Simulation summary

formula, system, functional, surface energy [J/m2]
tetragonal TlSe, (301) surface plane, DFT (r2SCAN), 0.25